First-principles data

## tetragonal Cu₂MnGaSe₄ in I4̄2m, No. 121
DFT (r2SCAN) results
net magnetic moment μ: 0.50 Bohr magnetons per atom

## rhombohedral CrBiTe₂ in R3̄m, No. 166
DFT (LDA) results
net magnetic moment μ: 0.00 Bohr magnetons per atom

## FeCo3B4 in Pm, -0.75% uniaxial strain along [010]
OFR2 results
net magnetic moment μ: 0.12 Bohr magnetons per atom

## alpha-O, at a pressure of 4.5 GPa
HISS results
net magnetic moment μ: 1.00 Bohr magnetons per atom

## Ti2Co3Al in P4/mmm, -0.75% biaxial strain in the (001) plane
TM results
net magnetic moment μ: 0.35 Bohr magnetons per atom

## rhombohedral Ru₅Co₂Ni in R3̄m, No. 166
DFT (PBEsol) results
net magnetic moment μ: 0.31 Bohr magnetons per atom

## rhombohedral Sc₂Fe₁₇ in R3̄m, No. 166
DFT (r2SCAN) results
net magnetic moment μ: 2.12 Bohr magnetons per atom

## Pt2NiZn in I4/mmm, spins alternating (110) planes
hybrid DFT (HSE06) results
net magnetic moment μ: 0.00 Bohr magnetons per atom

## trigonal Fe₃Ir₂Ni₅ in P3m1, No. 156, ε = +3% along [0001], all other strain components zero
DFT (r2SCAN) results
net magnetic moment μ: 1.30 Bohr magnetons per atom

## Fe3In2B2 in Cmmm, spins alternating (100) planes
DFT (PBEsol) results
net magnetic moment μ: 0.00 Bohr magnetons per atom

## tetragonal Sm₂CrMoO₈ in I4̄m2, No. 119, ε = +4.5% along [001], all other strain components zero
DFT (PBEsol) results
net magnetic moment μ: 1.00 Bohr magnetons per atom

## CrPd3 in I4/mmm, -2.4% biaxial strain in the (001) plane
PBEsol+SOC results
net magnetic moment μ: 0.64 Bohr magnetons per atom

## RuAgCo in P3m1
DFT (LDA) results
net magnetic moment μ: 0.47 Bohr magnetons per atom

## rhombohedral Mg₂Mn₂S₃Se in R3̄m, No. 166
DFT (r2SCAN) results
remark: not the ground state
net magnetic moment μ: 1.25 Bohr magnetons per atom

## tetragonal Cs₂MnF₄ in I4/mmm, No. 139
r²SCAN+rVV10 results
net magnetic moment μ: 0.00 Bohr magnetons per atom

## trigonal SrCa₃Ni₄ in P3m1, No. 156
HISS results
net magnetic moment μ: 0.14 Bohr magnetons per atom

## monoclinic NiMn₂S₄ in C2/m, No. 12
DFT (r2SCAN) results
remark: not the ground state; doubtful
net magnetic moment μ: 0.55 Bohr magnetons per atom

## orthorhombic Sr₃LaRuZnO₈ in Amm2, No. 38, -1.6% (100) biaxial strain
DFT (r2SCAN) results
net magnetic moment μ: 0.21 Bohr magnetons per atom

## trigonal LaRuSbO₆ in P312, No. 149
PBEsol+SOC results
net magnetic moment μ: 0.22 Bohr magnetons per atom

## tetragonal Ir₃Co₄Rh in P4mm, No. 99
DFT (r2SCAN) results
net magnetic moment μ: 1.14 Bohr magnetons per atom

## triclinic Zr₃VTa₆Si₈ in P1, No. 1
hybrid DFT (HSE06) results
net magnetic moment μ: 0.12 Bohr magnetons per atom

## CoIn2SiO6 in R3
DFT (PBEsol) results
net magnetic moment μ: 0.30 Bohr magnetons per atom

## Cu2Nb2O7 in C2/m
DFT (r2SCAN) results
net magnetic moment μ: 0.18 Bohr magnetons per atom

## elpasolite Cs₂KCoF₆
LDA (VWN) results
net magnetic moment μ: 0.40 Bohr magnetons per atom

## monoclinic RhAgP₂O₈ in C2/m, No. 12, ε_biax = +3% in the (001) plane, all other strains zero
DFT (r2SCAN) results
remark: doubtful
net magnetic moment μ: 0.09 Bohr magnetons per atom

## L21 TiFe₂Al
DFT (LDA) results
net magnetic moment μ: 0.21 Bohr magnetons per atom
observed: TiFe2Al (phase not stated): saturation moment per atom = 0.0275 μB (4.2 K)

## cubic KRbNaHoF₆ in F4̄3m, No. 216
hybrid DFT (HSE06) results
net magnetic moment μ: 0.40 Bohr magnetons per atom

## AlB2-type CrB₂
WC results
net magnetic moment μ: 0.39 Bohr magnetons per atom

## tetragonal Fe₇Co₅PtNi in P4mm, No. 99
revTPSS results
net magnetic moment μ: 2.15 Bohr magnetons per atom

## orthorhombic MnOBr in Pmmn, No. 59
BEEF-vdW results
net magnetic moment μ: 1.33 Bohr magnetons per atom

## CoCu4In in F-43m, +1.6% biaxial strain in the (001) plane
mBEEF results
remark: doubtful: the cells may be in different spin or electronic states, so their differences needn't come from the stated change
net magnetic moment μ: 0.29 Bohr magnetons per atom

## monoclinic Pt₆Mn₅Fe in C2/m, No. 12
BEEF-vdW results
net magnetic moment μ: 1.89 Bohr magnetons per atom